Calculated properties

formula  system  method  remark  ¹⁷O Fermi contact term [MHz]  oxygen-17 principal hyperfine parameter A of smallest magnitude [MHz]  intermediate-magnitude ¹⁷O A-tensor principal component [MHz]  largest-magnitude ¹⁷O A-tensor principal component [MHz]
amorphous InGaZnO4 (cooled at 3 K/ps)  O atom (neighbours Ga at 1.85 Å (which has 3 O), In at 2.19 Å (5 O), In at 2.20 Å (6 O); 3.21 Å from the defect) at an O vacancy (charge +1; the missing O was bonded to 1 Ga and 3 Zn; nearest metals Ga at 1.9 Å, Zn at 2.1 Å, Zn at 2.8 Å, Zn at 3.1 Å and Ga at 3.3 Å)  r2SCAN meta-GGA  not checked against measurements; a learned potential made the glass; it may ionize in a larger cell; this form is never the stable one in HSE06  -39.0  -28.4  -28.5  -60.3